Co$_7$Ag in P$\bar{6}$m2, no. 187, +1.2% axial strain in the [11$\bar{2}$0] direction / DFT-PBEsol / net magnetic moment μ 1.42 μB per atom